{"compound": "AgSn2GeAs4", "space_group": "I-42m, #121", "system": "neutral Ge-on-Sn antisite defect, 32-atom supercell, referenced to the pure elements", "method": "SevenNet-0 (machine-learned potential)", "E_f [eV]": 0.09}
{"compound": "BaGaSnSb3", "space_group": "P21/m", "method": "DFT (PBEsol)", "lowest optical phonon frequency at Γ (imaginary shown as negative) [cm-1]": 30.89}